DFT results

surface of amorphous InGaZnO<sub>4</sub>, initially bare, with 6.0 HF per nm² added, recoil ejection of F from the surface, surface-normal outward recoil, F with 1 F-Zn / 1 F-In bonds to the surface, 0.38 Å below the topmost atom, lateral cell 1.16 nm², 0 K; r²SCAN molecular dynamics (remark: not checked against measurements; the fragment may still share charge with the slab where its flight was stopped; a learned potential made the glass); minimum recoil energy for ejection 6.01 eV; recoil-threshold to frozen-atom-removal energy ratio 1.05
amorphous HfO<sub>2</sub> after 2.5 per nm² O-to-2 Br replacements on the bare surface, recoil ejection of Hf from the surface, surface-normal outward recoil, Hf with 3 Hf-O / 4 Hf-Br bonds to the surface, 1.62 Å below the topmost atom, lateral cell 1.19 nm², 0 K; r²SCAN molecular dynamics (remark: not checked against measurements; may be off, as the trajectory didn't conserve energy well; it passes close to another atom; a learned potential made the glass); recoil ejection threshold for Hf leaving as HfBr<sub>4</sub> 11.9 eV